Simulation summary

DFT (LDA) run on rutile TiO2 with 1 La for Ti and 1 V for Ti in 8 formula units, lowest arrangement found, stress-free, space group P1, the ideal rutile cell's axes a ≤ b (remark: not checked against measurements; the rutile cell is partly reconstructed; undoped rutile TiO2 comes out much too soft; includes local shifts around the defects) finished: mean Ti polar displacement along the a axis = 0.037 angstrom, b component of the average Ti polar displacement = 0.026 angstrom, avg. Ti polar shift ∥ c = 0.042 angstrom
r²SCAN+rVV10 run on TiO2 in the rutile structure with Ga on 2 of the Ti sites and 1 O site left vacant in 8 formula units, lowest-energy configuration found, (001) film under +2% biaxial strain, space group P1, ideal rutile axes with a ≤ b (remark: not checked against measurements; undoped rutile TiO2 comes out much too soft; includes local shifts around the defects) finished: mean Ti polar displacement along the a axis = 0.071 angstrom, b component of the average Ti polar displacement = 0.040 angstrom, avg. Ti polar shift ∥ c = 0.071 angstrom
DFT (LDA) run on RP-phase Sr3Ti2O7, (001) film clamped to the lattice of SrMoO3, space group Cmc21, the ideal Ruddlesden-Popper cell's axes a ≤ b (remark: not checked against measurements; functionals give different space groups) finished: mean Ti polar displacement along the a axis = 0.051 angstrom, b component of the average Ti polar displacement = 0.051 angstrom, avg. Ti polar shift ∥ c = 0.000 angstrom
DFT-PBEsol run on Hf-alloyed SrTiO3 perovskite with 1 Hf on the Ti sublattice per 8 formula units, stress-free, space group R3, pseudocubic axes a ≤ b ≤ c (remark: not checked against measurements; omits the quantum motion that keeps real SrTiO3 non-polar; includes local shifts around the defects) finished: mean Ti polar displacement along the a axis = 0.070 angstrom, b component of the average Ti polar displacement = 0.070 angstrom, avg. Ti polar shift ∥ c = 0.070 angstrom
DFT-PBEsol run on TiO2 in the rutile structure with Ba on 1 of the Ti sites and 1 O site left vacant in 12 formula units, lowest-energy configuration found, relaxed to zero stress, space group P1, parent rutile axes with a ≤ b (remark: not checked against measurements; the rutile cell is probably only metastable; the rutile cell is partly reconstructed; the rutile cell can't hold a distortion that may lower it; undoped rutile TiO2 comes out much too soft; includes local shifts around the defects) finished: mean Ti polar displacement along the a axis = 0.022 angstrom, b component of the average Ti polar displacement = 0.016 angstrom, avg. Ti polar shift ∥ c = 0.050 angstrom
DFT (LDA) run on rutile TiO2, (100) film coherently strained to MoO2, space group C2, axes of the ideal rutile cell (remark: not checked against measurements; one mode may be slightly unstable; undoped rutile TiO2 comes out much too soft) finished: mean Ti polar displacement along the a axis = 0.000 angstrom, b component of the average Ti polar displacement = 0.000 angstrom, avg. Ti polar shift ∥ c = 0.000 angstrom, P_ionic from formal oxidation states = 0.1 μC/cm2
DFT-PBEsol run on (Y + W)-doped rutile TiO2 (8-f.u. cell, Ti sites substituted with 2 Y and 1 W), energetically preferred among the configurations studied, free of stress, space group No. 44 (Imm2), a ≤ b (ideal rutile host axes) (remark: not checked against measurements; undoped rutile TiO2 comes out much too soft; includes local shifts around the defects) finished: mean Ti polar displacement along the a axis = 0.040 angstrom, b component of the average Ti polar displacement = 0.040 angstrom, avg. Ti polar shift ∥ c = 0.000 angstrom
r²SCAN+rVV10 run on rutile TiO2, (111) film clamped to the lattice of SnO2, space group Cc, the ideal rutile cell's axes a ≤ b (remark: not checked against measurements; undoped rutile TiO2 comes out much too soft) finished: mean Ti polar displacement along the a axis = 0.084 angstrom, b component of the average Ti polar displacement = 0.084 angstrom, avg. Ti polar shift ∥ c = 0.078 angstrom